First-principles data

Within HSE06+D3(BJ), Zr2Ti2Se7S in Cm is found to have a cell volume per atom of 21.7 Å^3/atom.